Formula & Symmetry & Functional & Modulus of rigidity (G) [GPa] & Young's modulus [GPa] \\
\hline
LaCoAl & C2/m & r2SCAN meta-GGA & 32 & 82 \\
tetragonal lead mercury indium telluride PbHg6In8Te20 & No. 82 & r2SCAN+rVV10 & 14 & 36 \\